Task: estimate the ωB97X-D3(BJ) result for gaseous GeHFCl2 (name: dichlorofluorogermane).
Answer: ZPE 0.369 eV, ω$_{min}$ (harmonic) 149 1/cm and highest harmonic frequency 2272 1/cm

Task: estimate the B3LYP-D4/C-PCM result for the second intermediate in the aqueous cleavage of the Si-Si bond of SiH(OH)-SiH2 in the ring SiH(OH)(SiH2)4 (a cluster model of amorphous silicon) by F⁻ (3 further explicit waters, etchant at 1 mol/L, associative path; at this point: with the bond broken and a new group on the center).
Answer: r(Si–Si_leaving) 5.149 Å, new-bond length d(Si–F) 1.640 Å and angle between the newly formed bond and the leaving-group bond 137 degrees

Q: What does PBE0-D3(BJ)//ωB97X-D3(BJ) give for the gas-phase dissociative ionization e⁻ + SiMe2(NH2)2 → SiMe2(NH2) + NH2⁺ + 2 e⁻ (remark: not checked against measurements)?
A: The reaction threshold energy from thermochemistry at 0 K is 15.57 eV.

Task: estimate the ωB97M-V//ωB97X-D3(BJ) result for gaseous InMe3(thf) (name: trimethyl(tetrahydrofuran)indium).
Answer: C(2p) character of the hole left by vertical ionisation 76 %, In(5p) character of the hole left by vertical ionisation 10 %, H(1s) character of the hole left by vertical ionisation 5 %, C(2s) character of the hole left by vertical ionisation 5 % and r.m.s. radius of the orbital that loses an electron on vertical ionisation 2.1 Å

Task: estimate the r²SCAN-D4//PBE0-D3(BJ) result for the gas-phase reaction Al(OtBu)3 → Al(OtBu)2 + OtBu (remark: not checked against measurements).
Answer: BDE_298 462.5 kJ/mol

Task: estimate the RPBE on r²SCAN geometries result for Au_W at the unstable stacking fault along the 1/2[11$\bar{1}$] slip path on (112) in W (wolfram) [No. 229] (remark: not checked against measurements; the reference site may not be converged).
Answer: segregation energy at the site closest to the fault plane (negative = bound) -1.364 eV

Task: estimate the r²SCAN with HSE06 band edges result for Li$_{\mathrm{Sn}}$ in rutile tin(IV) oxide [No. 136] (under the most favourable growth conditions for the dopant, Δμ_Li = -2.83 eV and Δμ_Sn = -3.41 eV relative to the elemental phases) (remark: an unsure finite-size correction; not checked against measurements).
Answer: charge-state -3 formation energy (E$_{F}$ at the VB maximum) 11.35 eV

Q: What does optB88-vdW//rev-vdW-DF2 give for H$_{2}$* → 2 H* on acac-precovered Rh(111) (1.3 acac/nm²) (1.57 nm² cell, acac: acetylacetonate) (remark: the same calculation in rev-vdW-DF2 missed its lab check on clean surfaces' barriers)?
A: The E$_{a}$,rev (from separately adsorbed products) is 0.56 eV and the transition-state energy referenced to the vapor-phase reactant is -0.34 eV.

Q: What does PBEsol on r²SCAN geometries give for an extra Ru atom in porous organosilicate glass (SiCOH) with two methyl groups to three Si (charge +1, mean over cells) (remark: not checked against measurements; the glass is a bond-switching model; a saddle is unconfirmed)?
A: The barrier to diffuse 10 Å from its lowest-energy site is 0.97 eV.

Q: What does r²SCAN+rVV10 give for hexafluorobutadiene adsorbed on amorphous HfO2 with 6.7 OH per nm² (molecularly adsorbed at 0.84 per nm²) (remark: one small patch, and a learned potential made the glass)?
A: The distortion energy of the surface on adsorption is 0.03 eV, the distortion energy of the adsorbate, E$_{dist}$,ads is 0.08 eV, the interaction energy (E$_{int}$) of the distorted fragments, adsorbate and surface is -0.97 eV and the dispersion component of the adsorption energy from the nonlocal correlation functional is -0.56 eV.

Q: What does rev-vdW-DF2 give for an adatom of Ti on the Se face on free-standing monolayer WSSe (Janus 2H) (remark: the same atoms are lower as another defect; not checked against measurements)?
A: The E$_{f}$ (q = 0) vs. hcp Ti is 3.71 eV.

Q: What does ωB97M-V/SMD//B3LYP-D4 give for the third transition state in the aqueous cleavage of the Si-Si bond of Si(SiH3)(OH)2-SiH3 (a cluster model of silicon) by F⁻ (3 further explicit waters, etchant at 1 mol/L, associative path; at this point: H transfer)?
A: The IAO net charge q(Si) of the central atom is 1.58 e and the IAO partial charge of the leaving silicon atom is -0.09 e.

Task: estimate the HSE result for interstitial H in amorphous In-Ga-Zn oxide (In:Ga:Zn = 5:1:6) (162-atom sample no. 4) (remark: a learned potential made the glass; the activation energy is too high, to judge by measurements).
Answer: percolation threshold energy for long-range hopping above the most stable site, charge state +1 1.05 eV

Q: What does optB88-vdW//rev-vdW-DF2 give for the reaction Sc(C2H5)I2* → ScI2* + C2H5* on Al/Sc-terminated Al3Sc(111) (remark: this method puts whole depositions too far uphill)?
A: The ΔE$_{rxn}$ (species adsorbed separately) is 0.24 eV.

Q: What does rev-vdW-DF2 give for Zr(cyclo[CCHCHCHCH])(N(CH3)2)3 adsorbed on Si-terminated ZrSi2(021) (axes c < a < b) (remark: some starts fell apart, so it may be short-lived)?
A: The d$_{min}$(Zr–Si), adsorbate Zr to surface Si is 2.97 Å, the shortest bond from adsorbate Zr to surface Zr is 3.35 Å, the d$_{min}$(N–Si), adsorbate N to surface Si is 1.91 Å, the d$_{min}$(C–Si), adsorbate C to surface Si is 1.95 Å, the d$_{min}$(C–Zr), adsorbate C to surface Zr is 2.64 Å and the longest zirconium-nitrogen bond length in the adsorbate is 2.35 Å.

Q: What does r²SCAN-D4//ωB97X-D3(BJ) give for gaseous CClI (name: chloroiodomethylene) (remark: not checked against measurements)?
A: The vertical first electron affinity is 1.72 eV, the adiabatic electron affinity EA_ad is 2.12 eV and the anion VDE is 2.29 eV.

Task: estimate the transition-state theory on rev-vdW-DF2//r²SCAN+rVV10 result for the reaction RuO4 → RuO3* + O* at a full inhibitor layer of pyrrole (bound by pyrrole → C4H4N* + ½ H2; 4.0 per nm²), less one molecule per cell, on clean Cu(111) (cell footprint 1.48 nm², gas pressure set to 10 Pa) (remark: not checked against measurements; a structure isn't fully relaxed; with estimated vibrations).
Answer: log10 of the backward rate constant (s⁻¹) at 250 °C 8.4

Task: estimate the ωB97X-D3(BJ) result for gaseous GeO (name: germanium monoxide).
Answer: germanium–oxygen distance 1.619 Å

Task: estimate the HSE06-D3(BJ)//r²SCAN+rVV10 result for the reaction O-SiMe3* + ZnEt2 → O-ZnEt* + SiMe3Et (inhibitor's displacement; following O-H* + SiMe3(NMe2) → O-SiMe3* + HNMe2; the grafted Si is bonded to one O of the surface) on hydroxyl-terminated α-Al$_{2}$O$_{3}$(0001), 15.3 bridging OH per nm² (slab model with a 1.37 nm² lateral cell) (remark: not checked against measurements; a lower path may exist).
Answer: activation energy with respect to the adsorbed reactant 3.82 eV, E$_{TS}$ − E(separated reactants) 2.90 eV, E$_{a}$,rev (from adsorbed products) 3.63 eV and effective energy barrier including the desorption step (largest climb from any state to any later state) 3.82 eV

Task: estimate the PBEsol on rescaled r²SCAN geometries result for a free-standing 0.34 nm thick (110) film of PtAl [P213] (6 atomic layers, both faces Al-terminated and cut 0.65 Å above the next Al/Pt layer, 300 K, current along [001]) (remark: not checked against measurements).
Answer: ballistic conductance per width G/W at -0.2 eV relative to the Fermi level 4.35 G₀/nm, ballistic conductance per width G/W at -0.1 eV relative to the Fermi level 4.53 G₀/nm, ballistic conductance per width G/W at +0.1 eV relative to the Fermi level 4.86 G₀/nm and ballistic conductance per width G/W at +0.2 eV relative to the Fermi level 4.33 G₀/nm

Task: estimate the r²SCAN+rVV10 result for the reaction Si-C + HF → Si-F + H-C of one molecule with one Si-C bond in hydrogenated amorphous silicon carbonitride (SiCN:H) with 21% H (modelled as Si46N32C26H28) (at one 2.03 Å bond picked for a low transition state, with the attacked Si bonded to 2 N and 2 C, and the leaving C to 4 Si at angles of 112°, 121° and 131° to the bond, with the molecule beside it, before it reacts) (remark: the glass is a bond-switching model).
Answer: Bader charge on the attacked Si atom 2.74 e, Bader effective charge of the departing C atom -2.39 e, q$_{Bader}$(F of the molecule) -0.80 e and AIM charge on the hydrogen atom being transferred 0.70 e

Q: What does RPBE + defect scattering theory give for B on Si's site in MoSi2 [I4/mmm] (remark: not checked against measurements; only the initial slope, as a whole at.% may add far less; may not be converged with the cell's size)?
A: The orientationally averaged specific residual resistivity (dilute limit) is 13.0 μΩ cm per at.%.

Q: What does r²SCAN give for TaAl3 [I4/mmm] (D022 structure, in tension along [001], other stresses relaxed) (remark: past the first instability in r2SCAN)?
A: The d(Ta–Al) of the most stretched bond at tensile strain ε = 17.5% is 3.129 Å, the d(Ta–Al) of the most stretched bond at tensile strain ε = 20% is 3.171 Å, the d(Ta–Al) of the most stretched bond at tensile strain ε = 22.5% is 3.212 Å, the d(Ta–Al) of the most stretched bond at tensile strain ε = 25% is 3.254 Å, the d(Ta–Al) of the most stretched bond at tensile strain ε = 27.5% is 3.297 Å and the d(Ta–Al) of the most stretched bond at tensile strain ε = 30% is 3.339 Å.

Q: What does r²SCAN give for an O atom (bonded to 2 In and 1 Ga; 2.68 Å from the defect) at interstitial H (charge -1; as H on metal; nearest metals Zn at 1.6 Å, In at 2.0 Å, In at 2.4 Å, Zn at 2.8 Å and Ga at 3.7 Å) in amorphous mixed oxide of indium, gallium and zinc in the atomic proportions 2:1:1 (remark: not checked against measurements; a learned potential made the glass; usually not the lowest form at this charge; includes a lasting rearrangement of the glass; without the cell's charged background, about 0.2 eV higher per unit of positive charge; with the core hole its sign may differ)?
A: The O 1s BE shift (initial state only) vs. mean O BE of the defect-free film is -0.66 eV and the initial-state O 1s core-level binding energy shift relative to the same atom in the defect-free structure is -0.03 eV.